DFT results

compound  space group  case  functional  remark  result
Ag2Ga7Sr3  C2/m  neutral antisite Ag on the Ga sublattice (site 1 of 3), 36-atom cell, from the pure elements  AM05  doubtful: it includes the strain energy of another functional's geometry  formation energy E_f 0.39 eV
TiTaO4  P21/c  neutral Ta-on-Ti antisite, 36-atom cell  DFT (r2SCAN)  -  mean density of states in a window of roughly ±0.4 eV centred on E_F 0.297 states/eV per atom; spin polarization around the Fermi energy 50.33 %; total magnetic moment per cell 6.815 μ_B; maximum spin magnetic moment on a single atom 0.766 μ_B